{"formula": "titanium(III) nitride", "sg": "Fm-3m", "case": "open step along [11-2] on the Ti-terminated (111) surface, unreconstructed, one layer high, from the vicinal (375) surface with terraces 7.4 Å wide, lowest-energy edge termination in PBEsol at midway chemical potentials, whose least coordinated atom is Ti with 3 neighbours, with 1 more N atom per period than the crystal and its terraces would have, mean over the Ti atoms with 3 neighbours within 2.53 Å", "xc": "DFT-PBEsol", "outward displacement from the bulk site (normal to the vicinal surface) [Å]": -0.15, "mean change in its bond lengths from the bulk [%]": -5.4, "centre of its occupied d states (relative to the Fermi level) [eV]": -2.72}
{"formula": "amorphous In-Ga oxide (In:Ga = 2:1)", "case": "In atom (neighbours O at 2.05, 2.07, 2.25, 2.33, 2.42 and 2.45 Å; nearest metal Ga at 3.09 Å; 3.94 Å from the defect) at an O vacancy (charge +1; the missing O was bonded to 2 In and 1 Ga; nearest metals Ga at 1.8 Å, In at 2.1 Å, In at 2.3 Å, In at 3.2 Å and Ga at 3.3 Å)", "xc": "LAK on r2SCAN geometries", "remark": "a learned potential made the glass; the structure isn't a minimum in HSE06; it may ionize in a larger cell; this form is never the stable one in HSE06", "net s spin on the atom (in its PAW sphere) [electrons]": 0.005, "net p spin on the atom (in its PAW sphere) [electrons]": -0.001, "net d spin on the atom (in its PAW sphere) [electrons]": 0.000}